We ran r2SCAN meta-GGA on S at the Σ9 symmetric tilt boundary with GB plane (114) and tilt axis [1-10] in bcc W (1 solute atom per 0.85 nm²) (remark: this method missed its lab check) and found that its impurity segregation energy from substitutional solution in bulk tungsten, energetically most favourable site (negative if bound) is -3.71 eV.